Calculated properties

crystal; space group; theory; remark; result; measured
Cs4FeRuO6; #38; r²SCAN+U; the magnetic order is undecided; "site magnetic moment (max.) 3.55 μB; saturation magnetic polarisation Js 0.25 T; energy advantage of parallel spin alignment over the best alternative arrangement 0.0 meV per magnetic atom"; -
Ba12Ni11O33; R32; r²SCAN+U; the magnetic order is undecided; "site magnetic moment (max.) 1.69 μB; saturation magnetic polarisation Js 0.03 T; energy advantage of parallel spin alignment over the best alternative arrangement 0.0 meV per magnetic atom"; -
CoV2Se4; #12; r2SCAN; the magnetic order is undecided; "site magnetic moment (max.) 2.27 μB; saturation magnetic polarisation Js 0.00 T; energy advantage of parallel spin alignment over the best alternative arrangement -11 meV per magnetic atom"; -
Mg(VO)2(PO4)2; #14; r²SCAN+U; -; "site magnetic moment (max.) 0.73 μB; saturation magnetic polarisation Js 0.00 T; energy advantage of parallel spin alignment over the best alternative arrangement -2 meV per magnetic atom"; -
MnSnGeO6; P312; r²SCAN+U; -; "site magnetic moment (max.) 2.56 μB; saturation magnetic polarisation Js 0.00 T; energy advantage of parallel spin alignment over the best alternative arrangement -3 meV per magnetic atom"; -
TiNbO2; #166; r²SCAN+U; -; "site magnetic moment (max.) 0.29 μB; saturation magnetic polarisation Js 0.10 T; magnitude of the spin polarization at the Fermi level 6 %; energy advantage of parallel spin alignment over the best alternative arrangement 13 meV per magnetic atom"; -
Gd2CoOsB4; #11; r2SCAN; -; "site magnetic moment (max.) 7.02 μB; saturation magnetic polarisation Js 1.55 T; magnitude of the spin polarization at the Fermi level 46 %; energy advantage of parallel spin alignment over the best alternative arrangement -26 meV per magnetic atom"; -
Co3Ni12Ga; #229; r2SCAN; -; "site magnetic moment (max.) 2.08 μB; saturation magnetic polarisation Js 0.94 T; magnitude of the spin polarization at the Fermi level 68 %; energy advantage of parallel spin alignment over the best alternative arrangement 33 meV per magnetic atom"; -
Co6Ni9Ga; #187; r2SCAN; -; "site magnetic moment (max.) 2.09 μB; saturation magnetic polarisation Js 1.17 T; magnitude of the spin polarization at the Fermi level 64 %; energy advantage of parallel spin alignment over the best alternative arrangement 56 meV per magnetic atom"; -
V2Si3O9; #150; r²SCAN+U; -; "site magnetic moment (max.) 1.47 μB; saturation magnetic polarisation Js 0.00 T; energy advantage of parallel spin alignment over the best alternative arrangement -110 meV per magnetic atom"; -
V3Co20B6; Fm-3m; r2SCAN; -; "site magnetic moment (max.) 1.48 μB; saturation magnetic polarisation Js 0.90 T; magnitude of the spin polarization at the Fermi level 50 %"; -
Ti4Pd; #139; r2SCAN; -; "site magnetic moment (max.) 0.81 μB; saturation magnetic polarisation Js 0.00 T; magnitude of the spin polarization at the Fermi level 0.00 %; energy advantage of parallel spin alignment over the best alternative arrangement -33 meV per magnetic atom"; -
KCr3Te3; P63/m; r2SCAN; -; "site magnetic moment (max.) 3.47 μB; saturation magnetic polarisation Js 0.00 T; energy advantage of parallel spin alignment over the best alternative arrangement -257.6 meV per magnetic atom"; -
kagome iron monostannide; #191; r2SCAN; -; "site magnetic moment (max.) 2.60 μB; saturation magnetic polarisation Js 0.76 T; magnitude of the spin polarization at the Fermi level 7 %; energy advantage of parallel spin alignment over the best alternative arrangement 12 meV per magnetic atom"; ordered moment = 1.55 μB (for Fe, 4.2 K)
Dy11Mn12C18; #217; r2SCAN; "4f moments left out; the magnetic order is undecided"; "site magnetic moment (max.) 1.70 μB; saturation magnetic polarisation Js 0.07 T; magnitude of the spin polarization at the Fermi level 79 %; energy advantage of parallel spin alignment over the best alternative arrangement -38 meV per magnetic atom"; -
VMnCo4Ge2; #38; r2SCAN; -; "site magnetic moment (max.) 3.36 μB; saturation magnetic polarisation Js 0.99 T; energy advantage of parallel spin alignment over the best alternative arrangement 98 meV per magnetic atom"; -
LiMn9Ge8Te18; #65; r2SCAN; -; "site magnetic moment (max.) 4.47 μB; saturation magnetic polarisation Js 0.05 T; magnitude of the spin polarization at the Fermi level 28 %; energy advantage of parallel spin alignment over the best alternative arrangement -382 meV per magnetic atom"; -
LaNb3O8; #51; r2SCAN; -; "site magnetic moment (max.) 0.32 μB; saturation magnetic polarisation Js 0.00 T; magnitude of the spin polarization at the Fermi level 0.00 %; energy advantage of parallel spin alignment over the best alternative arrangement -26 meV per magnetic atom"; -
V6GaAs; #123; r²SCAN+rVV10; -; "site magnetic moment (max.) 1.41 μB; saturation magnetic polarisation Js 0.00 T; magnitude of the spin polarization at the Fermi level 0.00 %"; -
MnPtO4; #18; r²SCAN+U; -; "site magnetic moment (max.) 2.63 μB; saturation magnetic polarisation Js 0.00 T; energy advantage of parallel spin alignment over the best alternative arrangement -17.1 meV per magnetic atom"; -
Na6Cu3ZrTi2O12; #12; r2SCAN; -; "site magnetic moment (max.) 0.65 μB; saturation magnetic polarisation Js 0.00 T; energy advantage of parallel spin alignment over the best alternative arrangement -2 meV per magnetic atom"; -
La5Sn3O; I4/mcm; r²SCAN+rVV10; -; "site magnetic moment (max.) 0.07 μB; saturation magnetic polarisation Js 0.04 T; magnitude of the spin polarization at the Fermi level 60 %"; -
Co3RuB5; #8; r2SCAN; the magnetic order is undecided; "site magnetic moment (max.) 0.76 μB; saturation magnetic polarisation Js 0.27 T; magnitude of the spin polarization at the Fermi level 41 %; energy advantage of parallel spin alignment over the best alternative arrangement 4 meV per magnetic atom"; -
Cr9O14; #155; r²SCAN+U; -; "site magnetic moment (max.) 2.41 μB; saturation magnetic polarisation Js 0.00 T; energy advantage of parallel spin alignment over the best alternative arrangement -43 meV per magnetic atom"; -
TiNb4V3O10; #15; r²SCAN+U; -; "site magnetic moment (max.) 2.22 μB; saturation magnetic polarisation Js 0.00 T; energy advantage of parallel spin alignment over the best alternative arrangement -180 meV per magnetic atom"; -
BaFe2As2 (Ba-122); #139; r2SCAN; -; "site magnetic moment (max.) 2.91 μB; saturation magnetic polarisation Js 0.00 T; magnitude of the spin polarization at the Fermi level 0.00 %; energy advantage of parallel spin alignment over the best alternative arrangement -279 meV per magnetic atom"; ordered moment = 0.87 μB (for Fe)
MnFeNi6; #123; r2SCAN; -; "site magnetic moment (max.) 3.57 μB; saturation magnetic polarisation Js 1.44 T; magnitude of the spin polarization at the Fermi level 31 %; energy advantage of parallel spin alignment over the best alternative arrangement 63 meV per magnetic atom"; -
Fe3Ni2Cu3; #123; r2SCAN; the magnetic order is undecided; "site magnetic moment (max.) 2.96 μB; saturation magnetic polarisation Js 1.29 T; magnitude of the spin polarization at the Fermi level 50 %; energy advantage of parallel spin alignment over the best alternative arrangement 2 meV per magnetic atom"; -
Ti2O2N; #164; r2SCAN; the magnetic order is undecided; "site magnetic moment (max.) 0.21 μB; saturation magnetic polarisation Js 0.14 T; magnitude of the spin polarization at the Fermi level 4 %; energy advantage of parallel spin alignment over the best alternative arrangement -0.2 meV per magnetic atom"; -
Ag6NiGe2O6; P-31m; r2SCAN; the magnetic order is undecided; "site magnetic moment (max.) 1.63 μB; saturation magnetic polarisation Js 0.12 T; magnitude of the spin polarization at the Fermi level 2 %; energy advantage of parallel spin alignment over the best alternative arrangement 0.0 meV per magnetic atom"; -
Fe2Al3Si; #227; r2SCAN; -; "site magnetic moment (max.) 1.27 μB; saturation magnetic polarisation Js 0.00 T; magnitude of the spin polarization at the Fermi level 0.00 %; energy advantage of parallel spin alignment over the best alternative arrangement -39 meV per magnetic atom"; -
MnSiN2 (manganese silicon nitride); #26; r2SCAN; -; "site magnetic moment (max.) 3.75 μB; saturation magnetic polarisation Js 0.00 T; energy advantage of parallel spin alignment over the best alternative arrangement -369 meV per magnetic atom"; -